Compound	Method	Remark	Work of separation to the crystal's plain, relaxed faces [J/m²]	Work of cleaving the perfect crystal on the boundary's planes [J/m²]
Σ27 (552)[1-10] symmetric tilt grain boundary in fcc Ir	r²SCAN	not checked against measurements	4.35	5.84